DFT results

| crystal | symmetry | theory | remark | HSE06 electron effective mass averaged in the layer plane [mₑ] |
|---|---|---|---|---|
| AgCd3Cl8 | C2/m | HSE06 | without spin-orbit coupling | 1.29 |